Simulation summary

transition-state theory on rev-vdW-DF2//r²SCAN+rVV10 (no better than guessing on published processes) run on bare TiN(100) vs. amorphous SiO2 (4.1 OH nm⁻²), initial uptake of MoOCl4 after the inhibitor butylphosphonic acid (100 Pa; a full layer wherever it stays), at 10 Pa precursor (remark: this method missed its lab check on sticking probabilities; first steps on ideal surfaces, not a film's selectivity; one patch of a glass that a learned potential made; the slab has a lower form; this approach missed its lab check on selectivity; uptake on SiO2 is rough; uptake on TiN(100) is rough) finished: log10(rate on TiN(100) / rate on SiO2) at 250 °C = -49.1, log10(rate on TiN(100) / rate on SiO2) at 400 °C = -38.6, log10(rate on TiN(100) / rate on SiO2) at 550 °C = -31.9